| compound | space group | system | functional | remark | surface formation energy [J m-2] | measured |
|---|---|---|---|---|---|---|
| In3Ga2As3Sb2 | Imm2 | (100) surface, 4.3 Å film | PET-MAD-S 1.6 (machine-learned potential) | - | 0.44 | - |
| CaRu4Ge6 | I-42m, #121 | (100) slab, slab thickness = 9.7 Å | r²SCAN | doubtful: it includes the strain energy of another functional's geometry | 1.81 | - |
| Li2O | P42/mnm, #136 | (001) slab, slab thickness = 9.2 Å | HSE06 | - | 1.23 | - |
| Y4NbN5 | I4, #79 | (100) slab, slab thickness = 11.2 Å | r²SCAN | - | 1.66 | - |
| CaMg5Cu2 | Immm | (100) surface, 10.2 Å film | PBEsol | - | 0.86 | - |
| CaMg5Se6 | C2/m, #12 | (010) slab, slab thickness = 5.9 Å | PET-MAD-S 1.6 (machine-learned potential) | - | 1.06 | - |
| RuCo4Ni3 | Pmm2, #25 | (110) slab, slab thickness = 8.1 Å | PBEsol | - | 2.50 | - |
| K2Sn3Te5 | C2/m, #12 | (100) slab, slab thickness = 13.6 Å | PBEsol | - | 0.14 | - |
| Ba2CaAg2S4 | C2/m, #12 | (010) slab, slab thickness = 8.1 Å | vdW-DF-C09 | doubtful: it includes the strain energy of another functional's geometry | 1.17 | - |
| HgGeSb2 | I-42d, #122 | (110) slab, slab thickness = 11.2 Å | r²SCAN+SOC | doubtful: it includes the strain energy of another functional's geometry | 0.43 | - |
| Au4Ag3 | Immm | (010) surface, 10.2 Å film | HSE06 | doubtful: it includes the strain energy of another functional's geometry | 0.92 | - |
| La2AlSi | P21/m, #11 | (010) slab, slab thickness = 12.2 Å | PBEsol | - | 1.10 | - |
| Na2Cu2ZrS4 | C2/m | (001) surface, 19.5 Å film | vdW-DF-cx | doubtful: it includes the strain energy of another functional's geometry | 0.44 | - |
| GaAl3PSb3 | R3m, #160 | (11-20) slab, slab thickness = 4.2 Å | LDA | doubtful: it includes the strain energy of another functional's geometry | 0.56 | - |
| CdZn3Se2Te2 | R3m, #160 | (11-20) slab, slab thickness = 4.2 Å | PBEsol | - | 0.27 | - |
| ordered Ta2W0.5Mo2.5 | P4/mmm, #123 | (110) slab, slab thickness = 4.5 Å | PBEsol | - | 3.10 | - |
| Y6MnSn2 | P-62m, #189 | (10-10) slab, slab thickness = 20.9 Å | MACE-MPA-0 (machine-learned potential) | - | 0.92 | - |
| Pt2Pd2Sn | C2/m, #12 | (100) slab, slab thickness = 9.4 Å | r²SCAN+SOC | doubtful: it includes the strain energy of another functional's geometry | 1.47 | - |
| Ba2CaRuO6 | Fm-3m | (110) surface, 11.7 Å film | PBEsol | not the ground state | 0.90 | - |
| Ga2Al3 | R-3m | (10-11) surface, 5.0 Å film | r²SCAN+SOC | doubtful: it includes the strain energy of another functional's geometry | 0.64 | - |
| Co3Pt3Ni | R3m, #160 | (11-20) slab, slab thickness = 6.6 Å | EAM (force field) | - | 2.42 | - |
| YSc2CuAl3Ge2 | Amm2 | (010) surface, 5.9 Å film | vdW-DF | doubtful: it includes the strain energy of another functional's geometry | 1.12 | - |
| Mg2IrZn2 | C2/c | (001) surface, 9.9 Å film | r²SCAN-L | doubtful: it includes the strain energy of another functional's geometry | 1.15 | - |
| Ni | - | (110) slab, slab thickness = 3.7 Å | EAM (force field) | - | 2.12 | Ni (Fm-3m): mean surface energy = 1.86 J/m² (in ultra high vacuum or helium) |